- tetragonal Cu2ZnSnSe4(100)/cubic Na2O(110): r²SCAN+rVV10 work of separation (WoS) 0.693 J/m², minimum interfacial distance 1.86 Å, interface dipole barrier 1.74 eV
- tetragonal MoSi2(001)/cubic RbF(100) interface: r²SCAN+rVV10 with HSE06 band edges (remark: this method failed a lab check: a barrier's change between two metals on one substrate) φBn 2.75 eV, φBp 4.99 eV
- hexagonal Zr2InN(0001)/TiO2(110) [P42/mnm] interface: r²SCAN+rVV10 with HSE06 band edges (remark: this method failed a lab check: a barrier's change between two metals on one substrate) φBn 0.394 eV, φBp 2.98 eV
- orthorhombic WTe2(001)/orthorhombic BiInO3(010): r²SCAN+rVV10 minimum interfacial distance 3.14 Å, interface dipole barrier -0.304 eV
- Cr3Si on SiGe(110): r2SCAN meta-GGA γ_int 1.72 J/m²
- monolayer PdS2 on 1T-TaSe2: r²SCAN+rVV10 work of separation without relaxation 0.281 J/m², equilibrium interlayer distance deq 3.17 Å, contact work function 4.83 eV
- Fm-3m Al(110) on Cmc21 Bi2SiO5(100): r²SCAN+rVV10 minimum interfacial distance 1.75 Å, interface dipole barrier -1.07 eV
- cubic La2Zr2O7(110)/cubic GaP(110): r²SCAN+rVV10 work of separation (WoS) 0.893 J/m², minimum interfacial distance 1.92 Å, interface dipole barrier -1.74 eV
- cubic Th(110)/hexagonal Na3As(10-10) interface, fit 2: r²SCAN+rVV10 with HSE06 band edges (remark: this method failed a lab check: a barrier's change between two metals on one substrate) φBn -0.330 eV, φBp 1.05 eV
- cubic FeRh(100)/trigonal Ta2C(01-11): r²SCAN+rVV10 work of separation (WoS) 4.67 J/m², minimum interfacial distance 2.13 Å, work function of FeRh minus that of Ta2C -0.192 eV
- Fm-3m NaCl(110) on Fm-3m CeO2(110): r²SCAN+rVV10 work of separation (WoS) 0.969 J/m², minimum interfacial distance 2.36 Å, interface dipole barrier 1.86 eV
- cubic AlAs(110) covered by cubic InSb(110): r²SCAN+rVV10 with HSE06 band edges valence band discontinuity ΔEv (positive if higher in InSb) 0.961 eV, conduction band discontinuity ΔEc (positive if higher in InSb) -0.930 eV
- Im-3m Li(111) on R3m MoS2(0001): r²SCAN+rVV10 (remark: this method failed a lab check: work of separation) work of separation (WoS) 1.07 J/m²
- arsenene/MgAl2Se4 vdW heterojunction: r²SCAN+rVV10 with HSE06 band edges (remark: this method failed a lab check: barrier for holes) valence band discontinuity ΔEv (positive if higher in MgAl2Se4) 0.319 eV
- monolayer Bi2Te3 on Rh(111): r²SCAN+rVV10 (remark: the sheet didn't stay whole) work of separation without relaxation 1.80 J/m², equilibrium interlayer distance deq 2.22 Å, contact work function 5.26 eV, E_vac(with sheet) − E_vac(without sheet) -0.703 eV
- Cu(111)–MgGa2O4(001) interface: r²SCAN+rVV10 with HSE06 band edges φBn 1.76 eV
- tetragonal Nd2O2Te(103)/cubic CdSe(110): r²SCAN+rVV10 work of separation (WoS) 0.756 J/m², minimum interfacial distance 2.28 Å, interface dipole barrier -1.03 eV
- hexagonal Yb3Si5(10-10)/W(110) [Im-3m]: r²SCAN+rVV10 work of separation (WoS) 4.01 J/m², minimum interfacial distance 2.43 Å, work function of Yb3Si5 minus that of W -0.824 eV
- monoclinic ZrTe3(001)/tetragonal PbTiO3(100): r²SCAN+rVV10 minimum interfacial distance 3.20 Å, interface dipole barrier -0.456 eV
- tetragonal ZrO2(100)/cubic BaO(100), fit 2: r²SCAN+rVV10 work of separation (WoS) 1.25 J/m², minimum interfacial distance 2.06 Å, interface dipole barrier 2.44 eV
- ScOBr/SnSe vdW heterojunction: r²SCAN+rVV10 interface binding energy 12.6 meV/Å², van der Waals gap 3.49 Å, interfacial dipole step ΔV -0.0935 eV
- tetragonal SrS2(001) covered by cubic AlSb(110), fit 3: r²SCAN+rVV10 with HSE06 band edges valence band discontinuity ΔEv (positive if higher in AlSb) -0.101 eV, conduction band discontinuity ΔEc (positive if higher in AlSb) -0.923 eV
- LaOCl/MoTe2 vdW heterojunction: r²SCAN+rVV10 interface binding energy 12.9 meV/Å², van der Waals gap 3.59 Å, interfacial dipole step ΔV -0.0850 eV
- hexagonal Zn(0001)/monoclinic La2Si2O7(001): r²SCAN+rVV10 minimum interfacial distance 2.10 Å, interface dipole barrier 1.07 eV